Simulation summary

Calculations on an O vacancy near the interface of amorphous SiO2 on amorphous InGaZnO4 (5.3 Å into the amorphous InGaZnO4 from interface 2, at a site bonded to 2 In + 2 Zn) with HISS (remark: one site in one model; one charge is only metastable; the glass itself may hold the carrier; not converged with the cell's size; a lower structure may be missing; the same calculation in HSE06 missed its lab check) yield a transition level above valence band of amorphous InGaZnO4 (+2/0) of 3.75 eV. Calculations on V_O with 2 added H near the a-HfO2/a-InGaZnO4 interface (2.4 Å into the amorphous InGaZnO4 from interface 1) with TASK (remark: one site in one model; one charge is only metastable; the glass itself may hold the carrier; includes a wider rearrangement of the stack; the same calculation in HSE06 missed its lab check) yield a transition level above valence band of amorphous InGaZnO4 (+2/+1) of 2.48 eV. With TASK, we obtain for an O vacancy with 2 N in place of 2 O beside it near the interface of amorphous Al2O3 on amorphous InGaZnO4 (0.2 Å into the amorphous InGaZnO4 from interface 1) (remark: one site in one model; one charge is only metastable; the same calculation in HSE06 missed its lab check) a transition level above valence band of amorphous InGaZnO4 (0/-1) of 3.13 eV and a transition level above valence band of amorphous InGaZnO4 (0/-2) of 2.70 eV.